Formula & Symmetry & Case & Functional & Remark & Result \\
\hline
BiCu2LaO2Se2 & P4mm & As(Se) center (site 2 of 2), site fraction 1/8 & HSE06 hybrid DFT & doubtful & net spin moment of the cell 1 μB \\
AlCrLa3S7 & P63 & Cl(S) center (site 1 of 3), site fraction 1/14 & N12 & doubtful: the moment doesn't fit the electron count, so bands are partly filled on this k-mesh & net spin moment of the cell 8.067 μB; largest spin moment on one atom 3.332 μB \\
Ca3AsP2 & P-62m & Ca(As)⁰ center, 36 atoms/cell & r2SCAN+rVV10 & doubtful & net spin moment of the cell 0.000 μB; largest spin moment on one atom 0.000 μB \\
HP3-silicon(IV) sulfide & - & Ir(Si) center, site fraction 1/8 & WC & - & net spin moment of the cell 1 μB; largest spin moment on one atom 0.399 μB \\
Pb2Cd2RbCs3 & Pm & Tl(Pb) center (site 2 of 2), site fraction 1/8 & SOGGA & - & net spin moment of the cell 0.999 μB; largest spin moment on one atom 0.092 μB \\
triclinic W2La2O9 & - & Ba(W) center (5-fold site), site fraction 1/4 & BLYP & - & net spin moment of the cell 4 μB; largest spin moment on one atom 0.751 μB \\
TiO2-II & Pbcn & Er substituting for Ti, 1 in 16 & DFT (PBEsol) & - & net spin moment of the cell 4 μB; largest spin moment on one atom 3.094 μB \\
ZnFr4P2 & R-3m & Si(P) center, site fraction 1/8 & r2SCAN meta-GGA & - & net spin moment of the cell 1 μB; largest spin moment on one atom 0.236 μB \\